First-principles data

Task: estimate the r2SCAN result for a (11-22)-oriented InLaO6Te surface (P312) (top layer O, then O, from the bulk band edges).
Answer: ionization potential 7.40 eV

Task: estimate the r2SCAN+U result for a (121)-oriented holmium ferrite perovskite surface (top layer O, then 2 O, O and O, from the bulk band edges) (remark: 4f levels left out).
Answer: ionization potential 6.61 eV

Task: estimate the r2SCAN+rVV10 result for a (100)-oriented BaLa2S4 surface (Pnma) (top layer Ba, then S, from the bulk band edges).
Answer: ionization potential 4.48 eV

Q: What does HSE06 give for a (011) slab of CoGe (cobalt monogermanide) (Pnma) (top layer Ge, then Co, from the bulk band edges)?
A: The ionization potential is 4.53 eV.

Q: What does HSE06 give for the (001) surface of Cd2Ge2AsP3 (C2) (ending in half a plane of As over Cd, from the bulk band edges)?
A: The ionization potential is 4.88 eV.

Task: estimate the r2SCAN+U result for a (110)-oriented O8Sr2V3 surface (C2/m) (top layer O, then O and SrV, from the bulk band edges).
Answer: ionization potential 4.44 eV

Task: estimate the HSE06 result for a (01-11)-oriented Ba3Nb2O9Sr surface (P-3m1) (top layer half a layer of BaO, then Ba, from the bulk band edges).
Answer: ionization potential 4.57 eV

Task: estimate the r2SCAN+rVV10 result for a (11-20)-oriented Cd4HgSe5 surface (R3m) (top layer Cd4HgSe5, then Cd4HgSe5, from the bulk band edges).
Answer: ionization potential 5.78 eV

Task: estimate the HSE06 result for the (10-10) surface of Ba3MgNb2O9 (P-3m1) (ending in half a plane of BaMgO over 2 O, from the bulk band edges).
Answer: ionization potential 5.60 eV

Q: What does r2SCAN+rVV10 give for the (001) surface of CaLa2Se4 (I-42d) (ending in half a plane of Ca over 2 Se, from the bulk band edges)?
A: The ionization potential is 4.81 eV.

Experiment gives SiC (cubic, F-43m) an ionisation energy of 7 eV (photoemission threshold).
Q: What does HSE06 give for a (01-12)-oriented 51R-carborundum surface (top layer C (out of Si3C3), then SiC (out of Si5C5), Si2C2 (out of Si3C3), half a layer of Si2C2 and Si2C2, from the bulk band edges)?
A: The ionization potential is 6.29 eV.

Q: What does r2SCAN+U give for a (11-1)-oriented CoMgO12P4 surface (C2/c) (top layer O, then Mg, O, PO2, O, O, P2O (out of P2O2) and O, from the bulk band edges)?
A: The ionization potential is 8.02 eV.

Q: What does HSE06 give for a (001)-oriented double perovskite Ca2NiO6W surface (top layer 2 O, then NiW, from the bulk band edges)?
A: The ionization potential is 7.27 eV.

Q: What does HSE06 give for a (10-10)-oriented PbSb2O6-type strontium metaantimonate surface (top layer half a layer of SrO2, then Sb, from the bulk band edges)?
A: The ionization potential is 7.91 eV.

Q: What does r2SCAN give for the (110) surface of MgB7 (Imma) (ending in half a plane of B over Mg, from the bulk band edges)?
A: The ionization potential is 4.46 eV.

Q: What does HSE06 give for a (11-20) slab of CsNiCl3 (caesium nickel chloride) (P6_3/mmc) (top layer half a layer of CsNiCl, then Cl, from the bulk band edges)?
A: The ionization potential is 6.68 eV.